DFT results

* AgF<sub>2</sub>H (R-3m), neutral fluorine self-interstitial, 52-atom supercell, elemental reference states: DFT (PBEsol) (remark: doubtful: it includes the strain energy of another functional's geometry) ΔE<sub>f</sub> -0.99 eV
* corundum-type In2O3 (R-3c), neutral O vacancy, 30-atom cell, O-rich: SevenNet-0 (machine-learned potential) ΔE<sub>f</sub> 3.56 eV
* Mg<sub>2</sub>O<sub>4</sub>Si (Fd-3m), neutral oxygen vacancy, 56-atom supercell, elemental reference states: DFT (PBE) ΔE<sub>f</sub> 6.17 eV
* Ba<sub>2</sub>O<sub>6</sub>SnZr (P4/mmm), neutral tin vacancy, 40-atom supercell, elemental reference states: DFT (PBE) ΔE<sub>f</sub> 10.62 eV
* Ge<sub>3</sub>N<sub>8</sub>SiSn<sub>2</sub> (R-3m), neutral nitrogen vacancy (next to 2 Ge, 1 Si and 1 Sn), 28-atom supercell, elemental reference states: LAK (remark: doubtful: it includes the strain energy of another functional's geometry) ΔE<sub>f</sub> 2.43 eV
* WMoGe2Si2 (C2/m), neutral W-on-Mo antisite, 36-atom cell, from the pure elements: DFT (PBEsol) ΔE<sub>f</sub> 0.53 eV
* wurtzite AlN, neutral aluminum vacancy, 36-atom supercell, N-rich conditions: r2SCAN meta-GGA (remark: doubtful) ΔE<sub>f</sub> 6.19 eV
* CdHgTe2 (P3m1), neutral Te vacancy (next to 1 Cd and 3 Hg), 36-atom cell, from the pure elements: MACE-MPA-0 (machine-learned potential) ΔE<sub>f</sub> 1.88 eV
* WCrO4 (P-421m), neutral W vacancy, 24-atom cell, from the pure elements: DFT (PBEsol) ΔE<sub>f</sub> 4.70 eV
* Ba<sub>4</sub>O<sub>10</sub>PtTi<sub>2</sub> (Cmce), neutral hydrogen interstitial defect, 34-atom supercell, elemental reference states: r2SCAN meta-GGA (remark: doubtful: it includes the strain energy of another functional's geometry) ΔE<sub>f</sub> 0.77 eV
* AlCu<sub>2</sub>GaO<sub>4</sub> (C2/m), neutral hydrogen interstitial defect, referenced to the elemental phases, 32 atoms per supercell, biaxial ε<sub>∥</sub> = +2.4% in (10-10): SevenNet-0+D3(BJ) (machine-learned potential) ΔE<sub>f</sub> 0.60 eV
* BiSbSeTe<sub>2</sub>, neutral bismuth vacancy (next to 4 Se and 2 Te) in a sheet, 20-atom supercell, elemental reference states: DFT-LDA (remark: doubtful: it includes the strain energy of another functional's geometry) ΔE<sub>f</sub> 3.06 eV
* D019 Ni<sub>3</sub>Zr (P6<sub>3</sub>/mmc), neutral zirconium vacancy, 24-atom supercell, Ni-rich conditions: AM05 (remark: doubtful: it includes the strain energy of another functional's geometry) ΔE<sub>f</sub> 3.45 eV
* NRuTa (P4/nmm), neutral ruthenium-on-tantalum antisite, 24-atom supercell, elemental reference states: PET-OMat-S (machine-learned potential) ΔE<sub>f</sub> 3.58 eV
* GeO<sub>8</sub>Si<sub>2</sub>Sn (Pm), neutral germanium-on-silicon antisite (site 2 of 2), 48-atom supercell, elemental reference states: DFT (PBEsol) ΔE<sub>f</sub> 2.85 eV
* CdNa<sub>2</sub>Pb (F-43m), neutral lead vacancy, 32-atom supercell, elemental reference states: PBE+D3(BJ) (remark: doubtful: it includes the strain energy of another functional's geometry) ΔE<sub>f</sub> 1.22 eV
* In2Ga2AlAs5 (R3m), neutral Al-on-As antisite (next to 1 Al and 3 In), 40-atom cell, from the pure elements: r2SCAN+D3(BJ)-ATM (remark: doubtful: it includes the strain energy of another functional's geometry) ΔE<sub>f</sub> 2.59 eV
* Cd<sub>2</sub>MgS<sub>4</sub>Zn (P3m1), neutral zinc vacancy, 32-atom supercell, elemental reference states: DFT (PBEsol) ΔE<sub>f</sub> 4.04 eV
* C<sub>4</sub>Si<sub>3</sub>Ti (Pmm2), neutral titanium vacancy, 32-atom supercell, elemental reference states: MACE-MPA-0 (machine-learned potential) ΔE<sub>f</sub> 5.12 eV
* InGa2AlP4 (Amm2), neutral Al-on-In antisite, 32-atom cell, from the pure elements: DFT-LDA (remark: doubtful: it includes the strain energy of another functional's geometry) ΔE<sub>f</sub> -0.83 eV
* ZrSeTe (P3m1), neutral Se vacancy, 27-atom cell, from the pure elements: PBE+D3(BJ) ΔE<sub>f</sub> 3.46 eV
* AuCu<sub>3</sub>Sn<sub>4</sub> (P2/m), neutral tin-on-copper antisite (site 1 of 3), 32-atom supercell, elemental reference states: DFT (PBE) ΔE<sub>f</sub> 0.80 eV
* Ta<sub>3</sub>W<sub>4</sub> (R3), neutral tungsten vacancy (site 2 of 2), 35-atom supercell, W-rich conditions: r2SCAN+D3(BJ) ΔE<sub>f</sub> 4.40 eV
* S<sub>3</sub>TeZr<sub>2</sub> (P3m1), neutral zirconium vacancy (3-fold site), 24-atom supercell, elemental reference states: DFT-LDA (remark: doubtful: it includes the strain energy of another functional's geometry) ΔE<sub>f</sub> 4.36 eV
* La<sub>3</sub>O<sub>6</sub>Y (P3m1), neutral oxygen vacancy (site 6 of 6), 30-atom supercell, elemental reference states: rSCAN (remark: doubtful: it includes the strain energy of another functional's geometry) ΔE<sub>f</sub> 6.75 eV
* SZn (Cm), neutral sulfur vacancy (site 3 of 5), 30-atom supercell, S-rich conditions: DFT (PBE) ΔE<sub>f</sub> 3.77 eV
* C<sub>3</sub>GeSi<sub>3</sub>Sn (P3m1), neutral silicon vacancy (site 1 of 3), 32-atom supercell, elemental reference states: DFT-LDA ΔE<sub>f</sub> 4.11 eV
* Sn2GeSe6 (C2/m), neutral Se vacancy (next to 1 Ge and 2 Sn), 27-atom cell, from the pure elements: r2SCAN meta-GGA (remark: doubtful: it includes the strain energy of another functional's geometry) ΔE<sub>f</sub> 1.15 eV
* GeSi (Pm), neutral hydrogen interstitial defect, 32-atom supercell, Si-rich conditions: DFT (PBE) (remark: doubtful: it includes the strain energy of another functional's geometry) ΔE<sub>f</sub> 1.60 eV
* Sn4Ge2Se3Te3 (P3m1), neutral Sn vacancy (site 2 of 4), 36-atom cell, from the pure elements: r2SCAN meta-GGA ΔE<sub>f</sub> 0.69 eV
* InGa3Se3S (P3m1), neutral S-on-Se antisite (site 1 of 3), 32-atom cell, from the pure elements: PBE+D3 (remark: doubtful: it includes the strain energy of another functional's geometry) ΔE<sub>f</sub> -0.35 eV
* GeSi2C3 (P3m1), neutral C vacancy (next to 3 Ge and 1 Si), 24-atom cell, from the pure elements: DFT-LDA (remark: doubtful: it includes the strain energy of another functional's geometry) ΔE<sub>f</sub> 2.40 eV